First-principles data

Task: estimate the PBEsol on HSE06 geometries result for Ni(Ge) in rutile GeO2 (charge -2, spin 1, about D2h symmetry, nucleus: Ge with 6 O at 1.81 to 1.96 Å, 3.39 Å from the atom with the most spin, mean of 4 alike) (remark: the isotropic part lacks core polarization).
Answer: isotropic ⁷³Ge hyperfine coupling a -1.27 MHz and axial ⁷³Ge hyperfine coupling b (A∥ = a + 2b) -0.12 MHz

Q: What does PBEsol on HSE06 geometries give for Tc on Si's site in zinc-blende SiGe (F-43m) (an ordered alloy, charge 0, spin 1/2, about D2d symmetry, nucleus: Ge with 4 Si at 2.40 to 2.41 Å, 6.06 Å from the atom with the most spin, mean of 8 alike) (remark: another electronic state than HSE06's; not a gapped ground state in this method; the isotropic part lacks core polarization)?
A: The isotropic ⁷³Ge hyperfine coupling a is 0.06 MHz and the axial ⁷³Ge hyperfine coupling b (A∥ = a + 2b) is 0.09 MHz.

Q: What does DD-PBE0 on HSE06 geometries give for interstitial Cr in diamond-cubic Ge (Fd-3m) (at the measured lattice, charge +1, spin 5/2, about Td symmetry, nucleus: Ge with 4 Ge at 2.43 to 2.51 Å and 1 Cr at 2.58 Å, 2.58 Å from the atom with the most spin, mean of 4 alike) (remark: the isotropic part lacks core polarization)?
A: The isotropic ⁷³Ge hyperfine coupling a is 2.71 MHz and the axial ⁷³Ge hyperfine coupling b (A∥ = a + 2b) is 0.36 MHz.